Computed values

crystal & symmetry & method & rigidity modulus [GPa] & modulus of elasticity [GPa] \\
\hline
H2O3V & C2/c & r2SCAN+rVV10 & 48 & 119 \\